Task: estimate the r2SCAN+rVV10 with HSE06 band edges result for P3112 V6C5(10-12) on F-43m BeS(110) (remark: this method failed a lab check: a barrier's change between two metals on one substrate).
Answer: electron injection barrier 1.49 eV and hole injection barrier 2.59 eV

Task: estimate the r2SCAN+rVV10 with HSE06 band edges result for an oP10-CrB4(001)/tetragonal KInTe2(100) Schottky contact (remark: this method failed a lab check: a barrier's change between two metals on one substrate).
Answer: electron injection barrier 0.310 eV and hole injection barrier 1.30 eV

Task: estimate the r2SCAN+rVV10 with HSE06 band edges result for a CrSi2-type NbGe2(0001)/hexagonal MoS2(0001) Schottky contact (remark: this method failed a lab check: a barrier's change between two metals on one substrate).
Answer: electron injection barrier 0.427 eV and hole injection barrier 1.02 eV

Task: estimate the r2SCAN+rVV10 with HSE06 band edges result for a rutile-type RuO2(100)/chalcopyrite-type ZnSnSb2(110) Schottky contact (remark: this method failed a lab check: a barrier's change between two metals on one substrate).
Answer: electron injection barrier 0.384 eV and hole injection barrier -0.0223 eV